Computed values

Formula, Space group, System, Method, Remark, Result
orthorhombic MnCoGe, -, "(0 0 1) surface plane, 7.0 Å thin film", HSE06, -, theoretical bandgap 0.00 eV
Sc3AsTe, "P2_1/m, no. 11", "(0 1 0) surface plane, 5.9 Å thin film", r²SCAN, -, average DOS within approximately ±0.2 eV of the Fermi level 0.968 states/eV per atom
Ti7Al6, "R-3m, no. 166", "neutral Ti vacancy defect (Vac_Ti) (15-fold site), Al-rich case, periodic cell with 52 atoms", rev-vdW-DF2, doubtful: it includes the strain energy of another functional's geometry, formation energy 2.93 eV
Hf2TiCrC4, "C2/m, no. 12", "(0 1 0) surface plane, 6.3 Å thin film", PBEsol, -, vacuum work function 3.57 eV
Ta4W5Mo, P4/mmm, "Zr substituting for Ta (site 1 of 2), 1 in 16", r²SCAN, -, a-axis length 3.215 Å; unit-cell parameter c 16.10 Å; mean dopant–neighbour distance over the 8 closest atoms 2.825 Å; volumetric strain based on volume per atom 0.494 %
Ga4NP2As, "Cm, no. 8", "Te-on-P substitution (Te_P) (site 2 of 2), 1 out of 8", MACE-MPA-0 (machine-learned potential), -, substitution energy E_sub 0.56 eV
IrBiS, "Pca2_1, no. 29", "(1 0 0) surface plane, 6.1 Å thin film", HISS+SOC, -, theoretical lowest direct bandgap 0.966 eV
Ni2AuGa, "Pmma, no. 51", -, PBEsol, -, average volume per atom 12.7 Å^3/atom
Cs2GeF2Cl4, "I4/mmm, no. 139", -, r²SCAN, -, a-axis length 7.055 Å; unit-cell parameter c 10.29 Å
ordered In0.75Al0.25Sb, "I-42m, no. 121", "Hg-on-In substitution (Hg_In) (site 2 of 2), 1 out of 12", r2SCAN+D3(BJ)-ATM, -, theoretical width of the largest electronic gap close to E_F 0.480 eV; theoretical energy of the lowest unoccupied state relative to the highest occupied state 0.000 eV
Pb6Se5Te, "P-3m1, no. 164", "(10-10) surface plane, 3.8 Å thin film", r²SCAN, -, electron affinity χ 3.62 eV
La3NiAl3Ge2, "P-62m, no. 189", -, v2-sregTM, -, average DOS within approximately ±0.4 eV of the Fermi level 0.505 states/eV per atom
Ta3Mo, "Immm, no. 71", "(0 1 0) surface plane, 4.6 Å thin film", r²SCAN, -, average DOS within approximately ±0.2 eV of the Fermi level 1.207 states/eV per atom
TaNbC, "P3m1, no. 156", -, PBEsol, doubtful, average Fermi velocity 3.217 10⁵ m/s
CuAlF6, "R-3, no. 148", "neutral Al vacancy defect (Vac_Al), 32-site supercell, all Δμ = 0 relative to the elemental phases", PBEsol, -, formation energy 15.82 eV
CdSbSe2I, "C2/m, no. 12", -, HSE06, -, a-axis length 13.78 Å; unit-cell edge length b 4.120 Å; unit-cell parameter c 10.51 Å; ρ_calc 5.779 g/cm³; mean distance to the closest neighbouring atom 2.731 Å; angle β between the conventional lattice vectors a and c 91.46 deg
beryllium diphosphide (BeP2), "P2_1/c, no. 14", "neutral H interstitial (H_i), Be-rich case, periodic cell with 24 atoms", r2SCAN+D3(BJ)-ATM, -, formation energy 1.78 eV
PtPdZn4, -, "(100) film, around 8 Å in thickness, indices relative to the ordered structure's axes", PBEsol, -, a-axis length 3.671 Å; unit-cell edge length b 5.563 Å; mean distance to the closest neighbouring atom 2.607 Å; out-of-plane distance between the outermost atoms 6.533 Å
In5GaAs3Sb3, P3m1, "neutral In interstitial, 36-atom cell", PBEsol, -, theoretical energy of the lowest unoccupied state relative to the highest occupied state 0.000 eV
Ca2In2S5, "P-3m1, no. 164", "sheet, 2L", r2SCAN+D3(BJ), -, conduction-band effective mass 0.21 m₀
Li2CdSb, "Fm-3m, no. 225", -, r²SCAN, -, theoretical bandgap 0.00 eV
Mg5ZnO6, "P-4m2, no. 115", -, r²SCAN, -, formation enthalpy -2.63 eV per atom
Nb3Ru4Al, "P4/mmm, no. 123", "(1 1 0) surface plane, 6.5 Å thin film", r2SCAN+SOC, doubtful: it includes the strain energy of another functional's geometry, surface formation energy 2.28 J m-2
germanium ditelluride (GeTe2), "I-4, no. 82", "Ga-on-Ge substitution (Ga_Ge), 1 out of 10", rev-vdW-DF2, -, theoretical energy of the lowest unoccupied state relative to the highest occupied state 0.000 eV
KLaFe2O6, "P4/mmm, no. 123", "neutral La on the K site (La_K), 40 atoms per supercell", WC, doubtful, net spin magnetisation per cell 27.43 μB
ordered Al0.5Ga0.5Se, "Cm, no. 8", -, r2SCAN+D3(BJ), -, bulk modulus K 31 GPa
Ba2SrTiAl2O9, "P-3m1, no. 164", -, WC, doubtful: it includes the strain energy of another functional's geometry, excess enthalpy over a mechanical mixture of P-3m1 Sr3TiAl2O9 and P-3m1 Ba3TiAl2O9 5.533 meV atom⁻¹
SrRhZnIn, "R3m, no. 160", -, HSE06, "doubtful: the average over energy may be far from the value at the Fermi level itself, and can even change the other way", average DOS within approximately ±0.4 eV of the Fermi level 0.443 states/eV per atom
Pt2Cu, "Cmcm, no. 63", "(0 0 1) surface plane, 9.7 Å thin film", r²SCAN, -, vacuum work function 5.41 eV
Co2Sb3, "R-3c, no. 167", "(10-11) surface plane, 7.9 Å thin film", HSE06, -, theoretical bandgap 0.00 eV
ZrSi2O6, C2/c, -, r²SCAN, -, average volume per atom 12.8 Å^3/atom
Hf6CN, "P-31c, no. 163", -, HSE06, -, average DOS within approximately ±0.4 eV of the Fermi level 0.519 states/eV per atom